Computed values

Q: What does HSE06 give for CdHg2Te4Zn (space group I-4, tetragonal)?
A: The theoretical least direct gap is 0.89 eV and the theoretical band gap with spin-orbit coupling is 0.58 eV.

Q: What does HSE06 give for In8Mg3S16Zn (space group Pm, monoclinic)?
A: The theoretical least direct gap is 2.08 eV.

Q: What does HSE06 give for CsO5TaTi (space group Pnma, orthorhombic)?
A: The theoretical least direct gap is 5.23 eV, the theoretical band gap with spin-orbit coupling is 5.05 eV, the density is 5.86 g/cm³ and the energy above competing phases is 30 meV/atom.

Q: What does HSE06 give for Nd4O9Sm2 (space group C2/m, monoclinic) (remark: 4f levels left out)?
A: The theoretical least direct gap is 5.25 eV.

Task: estimate the HSE06 result for CaMgTe2 (space group I-42d, tetragonal).
Answer: theoretical least direct gap 3.56 eV and theoretical band gap with spin-orbit coupling 3.33 eV

Q: What does HSE06 give for CuHgBeAlTe4 (space group I-4)?
A: The theoretical least direct gap is 1.78 eV and the theoretical band gap with spin-orbit coupling is 1.48 eV.

Q: What does HSE06 give for GaTaMo2Te3 (space group P21/m)?
A: The theoretical least direct gap is 0.32 eV.

Task: estimate the HSE06 result for MgRu2OsSi4 (space group P-1).
Answer: theoretical least direct gap 0.71 eV and theoretical band gap with spin-orbit coupling 0.70 eV